Calculated properties

r2SCAN run on CoFeGa2Rh4 (P4/mmm) finished: real part of the dielectric constant at a wavelength of 633 nm = 6.0, optical dielectric constant (imaginary part, 633 nm) = 24